{"formula": "single Mo adatom on a free-standing pristine 1T-SnS2 monolayer", "xc": "r2SCAN+rVV10", "remark": "this method missed its lab check; may not be converged", "E_b at the lowest-energy site, relative to the free atom (positive = bound) [eV]": 5.94, "E_TS − E_free atom for penetration through the sheet [eV]": -2.25, "relative energy of the deepest site (zero: Mo atom in its bulk) [eV]": 0.05, "energy at the through-sheet saddle point with respect to bulk molybdenum [eV]": 3.74}
{"formula": "model of the native oxide film on cobalt, wurtzite CoO(0001) with bridging OH at a surface density of 5.7 nm⁻²", "case": "bis(ethylcyclopentadienyl)ruthenium adsorbed on a full inhibitor layer of butanethiol (bound by BuSH + OH* → C4H9S* + H2O; 5.7 per nm²), less one molecule per cell,, 1.40 nm² supercell, gas pressure 10 Pa", "xc": "transition-state theory on optB88-vdW//r2SCAN+rVV10", "remark": "not checked against measurements; this method nearly closes the oxide's gap; with estimated vibrations", "lg θ_eq for molecular adsorption at 250 °C, with no reactions considered": -7.4}
{"formula": "amorphous Si3N4 with 4.3×10¹⁴ cm⁻² NH2 and 4.3×10¹⁴ cm⁻² NH", "case": "reaction [C2H3O2]* + MoF6 → F* + [C2H3O2]MoF5 at a full inhibitor layer of acetic acid (bound by AcOH + NH2* → C2H3O2* + NH3; 4.3 per nm²), 1.16 nm² supercell, gas pressure 10 Pa", "xc": "transition-state theory on HSE06-D3(BJ)//r2SCAN+rVV10", "remark": "not checked against measurements; from a constrained structure, not a true saddle; its edge-sharing tetrahedra may be unusually reactive; its electronic state is in doubt; one patch of a glass that a learned potential made; the slab has a lower form; with estimated vibrations", "log10 of the net turnover frequency in s⁻¹ at 250 °C, neglecting competing reactions": -8.7, "log10 of the net turnover frequency in s⁻¹ at 400 °C, neglecting competing reactions": -6.8, "log10 of the net turnover frequency in s⁻¹ at 550 °C, neglecting competing reactions": -5.6}
{"formula": "an O vacancy with added F near the interface of amorphous Al2O3 on amorphous SiO2", "case": "0.6 Å into the amorphous Al2O3 from interface 1", "xc": "HISS", "remark": "one site in one model; a lower structure may be missing; includes a wider rearrangement of the stack; an unsure charge correction; not checked against measurements", "energy released on binding a free F atom, with the Fermi level at the valence-band maximum of amorphous Al2O3 [eV]": 3.75, "energy released on binding a free F atom, with the Fermi level at mid-gap of amorphous Al2O3 [eV]": 7.01}
{"formula": "an extra Cu atom in amorphous Sc2O3", "case": "Fermi level at mid-gap", "xc": "DD-PBE0 on r2SCAN geometries", "remark": "not checked against measurements; a learned potential made the glass", "most stable charge state [e]": 1}
{"formula": "Cl interstitial in amorphous In-Ga-Zn-O (In:Ga:Zn = 1:3:2)", "case": "E_F = E_CBM, μ = ½E(Cl2)", "xc": "HISS", "remark": "a learned potential made the glass; not checked against measurements", "σ(E_f) over sites, q = -1 [eV]": 0.39}
{"formula": "ligand dissociation step Ru(acac)(CO)2(ad) → acac(ad) + Ru(CO)2(ad) on the (0001) facet of Ru", "case": "acac: acetylacetonate", "xc": "harmonic transition-state theory on optB88-vdW//rev-vdW-DF2", "remark": "the same calculation in rev-vdW-DF2 missed its lab check on barriers", "log10 of the rate constant of the forward reaction in s⁻¹ at 200 °C": 5.0, "log10 of the rate constant of the forward reaction in s⁻¹ at 300 °C": 6.6, "log10 of the rate constant of the forward reaction in s⁻¹ at 400 °C": 7.8, "log10 k_b (s⁻¹ per site, unit coverages) at 300 °C": 8.5}
{"formula": "isolated Y atom on a suspended pristine 1H-MoSe2 monolayer", "case": "adsorption configuration, supercell of 81 atoms excluding the adatom", "xc": "HSE06+rVV10 on r2SCAN+rVV10 geometries", "ε_HOMO relative to E_vac on the atom's side [eV]": -3.98, "LUMO level, with the atom-side vacuum level as zero [eV]": -3.54}